Computed values

Ge1 Mn2 Pr1 Si1 (I4mm); DFT-PBEsol; mean atomic volume: 16.0 Å3/atom